Q: What does r2SCAN+rVV10 give for one Kr atom in a-Si2N2O (one cell's permeation bottleneck, inside a 6 Si/5 N/1 O ring, center 1.81 Å from the nearest original glass atom position, tightest contact 2.46 Å from Kr to N) (remark: a learned potential made the glass)?
A: The length of the hop over the barrier is 5.4 Å, the largest net move of an atom of the glass in the hop over the barrier is 0.7 Å, the barrier of that single hop from its shallower side (at coarser settings) is 1.42 eV and the barrier of that single hop from its deeper side (at coarser settings) is 4.57 eV.

Task: estimate the RPBE on rescaled r2SCAN geometries result for the Mo-F complex formed by replacing two Cu atoms with one Mo and one F in cubic Cu (space group Fm-3m) (108-site supercell, 4.58 Å apart, on lattice sites 4.37 Å apart, sharing no host neighbours) (remark: the same calculation in r2SCAN missed its lab check on indium's pairs in Cu and Ag).
Answer: binding energy (positive if they attract) 0.070 eV

Task: estimate the scalar-relativistic r2SCAN result for an isolated pair of neutral Li and C atoms (lowest electronic state found, spin-unrestricted).
Answer: expectation value of S² (0.6 Å apart) 0.76, expectation value of S² (0.7 Å apart) 0.76, expectation value of S² (0.8 Å apart) 0.76, expectation value of S² (0.9 Å apart) 0.77, expectation value of S² (1 Å apart) 0.77 and expectation value of S² (1.1 Å apart) 0.76

Task: estimate the r²SCAN result for a missing aluminum atom on the D022 Al3Nb(110) surface terminated by aluminum (bulk-terminated, minimum-surface-energy termination) (remark: not checked against measurements).
Answer: Vineyard attempt frequency (across [-110]) 17 THz and magnitude of the saddle's imaginary frequency (across [-110]) 2.5 THz

Task: estimate the r2SCAN on r2SCAN+rVV10 geometries result for a C atom (in C3H5O2; bonded to 2 O and C) of reacted EtCOOH (split into C3H5O2 (on Hf) and H (on O)) on hydroxylated monoclinic HfO2(-111), with 2.3 terminal OH and 2.3 bridging OH per nm² (coverage 0.76 per nm²) (remark: other products may be lower).
Answer: Bader charge of C (ground state) 1.64 e

Q: What does RPBE//rev-vdW-DF2 give for NH2NH adsorbed on the Rh(111) surface precovered with 4.0 × 10^14 NH/cm² (surface cell area 1.01 nm²) (remark: the same calculation in rev-vdW-DF2 missed its lab check on clean surfaces)?
A: The formation energy (against NH3(g) and H2(g)) is 2.00 eV and the change in adsorption energy from the clean surface (positive if weaker) is 0.50 eV.

Q: What does r2SCAN+rVV10 give for ZrO2 with the monoclinic P21/c structure, La acceptors on 6.25% of the cation sublattice, O-site vacancies (1.56%) providing charge compensation (lattice-matched to the polar phase's (001) plane under +3% biaxial strain, own minimum-energy orientation, cation disorder from a single Zr30La2O63 SQS)?
A: The mean Born effective charge of La is 4.32 e, the mean Born effective charge of Zr is 5.27 e and the mean Born effective charge of O is -2.65 e.

Task: estimate the LAK on r2SCAN geometries result for a Zn atom (bonded to 4 O; 2.81 Å from the defect) at interstitial H (charge +1; as a hydroxyl; nearest metals Zn at 2.5 Å, Zn at 2.7 Å, Zn at 2.8 Å, Ga at 2.8 Å and Ga at 3.1 Å) in amorphous ternary oxide containing gallium and zinc in a mole ratio of 1 to 2 (remark: such values missed their lab check; a learned potential made the glass; includes a lasting rearrangement of the glass).
Answer: quadrupole coupling C_Q of ⁶⁷Zn -26.5 MHz

Q: What does RPBE//rev-vdW-DF2 give for the reaction SiCl2CH3* → SiClCH3* + Cl* on Ni(111)?
A: The activation barrier from the adsorbed reactant is 0.11 eV.

Task: estimate the scalar-relativistic r2SCAN result for an isolated pair of neutral F and Ta atoms (lowest electronic state found, the interaction energy over the bare nuclei's repulsion) (remark: not checked against measurements; lacks spin-orbit coupling, which matters here).
Answer: screening function (0.8 Å apart) 0.0137, screening function (0.9 Å apart) 0.00891, screening function (1 Å apart) 0.00570, screening function (1.1 Å apart) 0.00348, screening function (1.2 Å apart) 0.00189 and screening function (1.3 Å apart) 0.000761

Task: estimate the rev-vdW-DF2 on r2SCAN+rVV10 geometries result for the reaction Si-C + H2 → Si-H + H-C of one molecule with one Si-C bond in a-SiCN:H (39 at.% H, Si36N22C28H54) (for one 1.89 Å Si–C linkage singled out for a low-lying reaction product, its attacked Si joined to 1 H, 1 N and 2 C and its outgoing C to 1 H and 3 Si at 90°, 110° and 146° to the linkage) (remark: barely checked against measurements; the glass is a bond-switching model; probably about 0.2 eV too low, to judge by coupled cluster on molecules).
Answer: transition-state energy (relative to the free gas and the empty glass) 2.20 eV and activation barrier (from the molecule's lowest state beside the bond) 2.33 eV

Task: estimate the LAK on r2SCAN geometries result for a Ga atom (bonded to 4 O; 3.17 Å from the defect) at an O vacancy (charge +2; the missing O was bonded to 2 In and 2 Zn; nearest metals Zn at 1.9 Å, In at 2.2 Å, In at 2.3 Å, Zn at 2.6 Å and Ga at 3.2 Å) in amorphous In-Ga-Zn oxide (In:Ga:Zn = 5:1:6) (remark: such values missed their lab check; a learned potential made the glass).
Answer: quadrupole coupling C_Q of ⁷¹Ga 27.3 MHz